Calculations on a (001)-oriented surface of orthorhombic CsTmZnTe3 (space group Cmcm, orthorhombic) (top layer a half-occupied layer of CsZnTe, then Te) with r2SCAN+rVV10 yield a γ_surf of 0.5 J/m2.
Calculations on a (112)-oriented surface of tetragonal SrIn4 (space group I4/mmm, tetragonal) (top layer In, then SrIn2) with DFT (r2SCAN) yield a γ_surf of 0.4 J/m2.